Computed values

Calculations on Al2Sn4O11 [P-1] with HSE06+D3(BJ) yield a calculated band gap of 3.90 eV.

With MACE-MPA-0+D3(BJ) (machine-learned potential), we obtain for TlIn3H4Te4 [P1, #1] (remark: doubtful: it relaxed to a cell whose proportions differ from the given one's by over 8%) a V/N of 31.1 Å³ per atom.